## adsorbed I atom on δ-phase Ni2Si(100) (setting b < a < c) with Ni termination and a precoverage of 2.9 CH2CHCH2 per nm², cell cross-section 1.05 nm^2
rev-vdW-DF2 results
remark: the layer rearranges into a higher form than its reference, and a lower one may exist
shortest I–Ni bond length between adsorbate and surface: 2.58 angstrom